{"compound": "TaNbWSi6", "space_group": "#42", "system": "(100) slab, 6.9 Å film", "method": "HSE03", "DOS within ~0.2 eV of E_F [states/eV per atom]": 0.465}
{"compound": "RuCo2Rh3Al6", "space_group": "#25", "method": "GGA-PBEsol", "bulk modulus [GPa]": 207}
{"compound": "RhIn2", "space_group": "#123", "system": "substitutional Co impurity at the Rh site (Co_Rh), 1 in 8", "method": "r²SCAN", "ΔE_sub [eV]": 1.4}
{"compound": "Hf2ZrPd4Si4", "space_group": "C2/m", "system": "neutral Si interstitial, 33-atom cell, from the pure elements", "method": "OFR2", "remark": "doubtful: it includes the strain energy of another functional's geometry", "E_f [eV]": 2.9}
{"compound": "Mg2NF", "space_group": "#227", "method": "PET-MAD-S 1.6 (machine-learned potential)", "formation energy per atom [eV/atom]": -2.0}
{"compound": "B1 yttrium monoselenide", "system": "(001) slab, 14.2 Å film", "method": "r2SCAN+rVV10", "work function Φ [eV]": 2.8}
{"compound": "Ca3VN3", "space_group": "Cmcm", "system": "(001) surface, 5.0 Å film", "method": "HSE", "average distance from each atom to its closest neighbor [Å]": 2.052, "slab thickness between the outermost nuclei [Å]": 2.599, "minimum nearest-neighbour distance [Å]": 1.805}
{"compound": "purple plague (AuAl2)", "space_group": "Fm-3m", "system": "Pt substituting for Al, 1 in 16", "method": "r²SCAN", "a-axis length [Å]": 6.013, "avg. dopant–NN distance (4 neighbors) [Å]": 2.723, "per-atom volume change ΔV/V_0 [%]": 0.385}